{"formula": "an extra Au atom in amorphous HfSiO4", "case": "Fermi level at mid-gap", "xc": "r2SCAN", "remark": "not checked against measurements; a learned potential made the glass", "most stable charge state [e]": 1}
{"formula": "GaN", "sg": "P63mc", "case": "interstitial N at the perfect basal screw dislocation, Burgers vector 1/3⟨11-20⟩, line along ⟨11-20⟩, core structure: shuffle set, in the middle of a six-membered ring, one defect per 12.7 Å of line", "xc": "HSE06 on r2SCAN geometries", "remark": "not checked against measurements", "equilibrium charge state q at the dislocation core for E_F = E_VBM + E_g/2 [e]": 0.00, "stable q (bulk site, E_F − E_V = E_g/2) [e]": 1, "core-site defect level (+3/+2) above bulk E_v [eV]": 0.63, "core-site defect level (+2/+1) above bulk E_v [eV]": 1.11, "core-site defect level (+1/0) above bulk E_v [eV]": 1.16, "core-site defect level (0/-1) above bulk E_v [eV]": 1.81}